{"formula": "ZnWO₄", "sg": "#216", "xc": "DFT-r2SCAN", "formation energy [eV/atom]": -2.1, "experiment": "ZnWO4 (monoclinic, P2/c): formation enthalpy -1230.9 kJ/mol (298 K)"}
{"formula": "Cu3Te2", "sg": "R-3m", "xc": "rev-vdW-DF2", "formation energy [eV/atom]": 0.0}